compound	space group	case	functional	result
Al4P2AsSb	Pmm2	at 3 GPa	PBE+D3	electron band mass 0.26 m_e
PtSn2S4Se2	-	sheet, +0.8% biaxial strain in its plane	PBEsol	strain energy 1.416 meV per atom; mean in-plane 2D stress (positive = tensile) 0.708 N/m